Simulation summary

Formula & Symmetry & System & Theory & ΔE vs. the undeformed cell [meV/atom] & Uniaxial stress σ (positive in tension) [GPa] \\
\hline
MoB & I4₁/amd & +2% uniaxial strain along [110] & PET-MAD-S 1.6 (machine-learned potential) & 5.546 & 8.505 \\